## monoclinic selenium disulfide (SeS$_{2}$) in No. 5, +1.5% strain applied along the [010] axis
MACE-MPA-0+D3(BJ) (machine-learned potential) results
remark: doubtful: it relaxed to a cell whose proportions differ from the given one's by over 8%
ΔE vs. the undeformed cell: 0.129 meV/atom
uniaxial tensile stress (negative in compression): 0.098 GPa